First-principles data

r2SCAN predicts that monoclinic Ba3SrMg4F16 (barium strontium magnesium fluoride) [Cm] has a static k value of 11.3.
r²SCAN+U+rVV10 and HSE06 predicts that triclinic molybdenum tetrafluoride [P1] has a static k value of 5.8.
r²SCAN and r²SCAN+rVV10 gives NaCl-type rubidium iodide a static k value of 4.6. Measurements on RbI (Fm-3m) find a static permittivity of 4.94 (rock salt).
r2SCAN predicts that BiVO4 [C2] has a static k value of 17.3. As measured, BiVO4 (monoclinic scheelite) has a static permittivity of 68 (ceramic, at microwave frequency).
r²SCAN and r²SCAN+rVV10 gives rhombohedral ScSbSe3 [R3m] a static k value of 38.5.
r2SCAN predicts that rhombohedral magnesium hexafluorostannate [R-3] has a static k value of 4.8.
r²SCAN and r²SCAN+rVV10 gives tetragonal Ba2ZnTe2F2 [P-4m2] a static k value of 11.6.
r2SCAN predicts that monoclinic diiodine pentoxide [P21/c] has a static k value of 30.2.
r²SCAN and HSE06 predicts that La6IrO12 [R-3] has a static k value of 22.1.
r2SCAN predicts that orthorhombic CaMg2WN4 (calcium magnesium tungsten nitride) [Pmn21] has a static k value of 9.4.
r2SCAN predicts that monoclinic SrTi(PO4)2 [C2/c] has a static k value of 11.9.
PBEsol+U predicts that galaxite (manganese aluminate) has a static k value of 9.1.